{"formula": "Pd at the Σ9 (111)/(-1-15)[1-10] ATGB of fcc Cu", "case": "substituting for Cu 1.4 Å from the boundary plane, one solute atom per 1.00 nm²", "xc": "r²SCAN", "remark": "this method missed its lab check", "solute segregation energy, referenced to a substitutional site in bulk Cu (negative values favour segregation) [eV]": -0.17}